formula & symmetry & system & method & result \\
\hline
Sn(BF₄)F & Cc, No. 9 & 119Sn Mössbauer spectrum & r²SCAN+rVV10 & isomer shift against CaSnO3 or SnO2 (Sn) 3.88 mm/s; quadrupole splitting (Sn) 1.82 mm/s; field gradient Vzz (Sn) -21.1 ×10²¹ V/m²; field gradient's asymmetry (Sn) 0.49 \\
NiRhZnSn & F4̄3m, No. 216 & 119Sn Mössbauer spectrum & r²SCAN & isomer shift against CaSnO3 or SnO2 (Sn) 1.24 mm/s; quadrupole splitting (Sn) 0.00 mm/s \\
LiAuSn & P6₃/mmc, No. 194 & 119Sn Mössbauer spectrum & r²SCAN & isomer shift against CaSnO3 or SnO2 (Sn) 2.10 mm/s; quadrupole splitting (Sn) -1.62 mm/s; field gradient Vzz (Sn) 19.6 ×10²¹ V/m²; field gradient's asymmetry (Sn) 0.00 \\
In₁₂SnBi₇ & R3̄, No. 148 & 119Sn Mössbauer spectrum & r²SCAN+rVV10 & isomer shift against CaSnO3 or SnO2 (Sn) 2.93 mm/s; quadrupole splitting (Sn) 0.02 mm/s \\
Ga2AlSn & R-3m & 119Sn Mössbauer spectrum & r²SCAN & isomer shift against CaSnO3 or SnO2 (Sn) 2.42 mm/s; quadrupole splitting (Sn) 0.64 mm/s; field gradient Vzz (Sn) -7.72 ×10²¹ V/m²; field gradient's asymmetry (Sn) 0.00 \\
CeNi2Sn2 & I4/mmm & 119Sn Mössbauer spectrum & r²SCAN & isomer shift against CaSnO3 or SnO2 (Sn) 1.71 mm/s; quadrupole splitting (Sn) -1.07 mm/s; field gradient Vzz (Sn) 12.9 ×10²¹ V/m²; field gradient's asymmetry (Sn) 0.00 \\
Ca₁₁SnSb₉ & Iba2, No. 45 & 119Sn Mössbauer spectrum & r²SCAN+rVV10 & isomer shift against CaSnO3 or SnO2 (Sn) 2.52 mm/s; quadrupole splitting (Sn) -0.62 mm/s; field gradient Vzz (Sn) 7.14 ×10²¹ V/m²; field gradient's asymmetry (Sn) 0.55 \\
Ba₅Ga₅Sn & P6̄m2, No. 187 & 119Sn Mössbauer spectrum & r²SCAN & isomer shift against CaSnO3 or SnO2 (Sn) 1.94 mm/s; quadrupole splitting (Sn) -0.06 mm/s; field gradient Vzz (Sn) 0.72 ×10²¹ V/m²; field gradient's asymmetry (Sn) 0.00 \\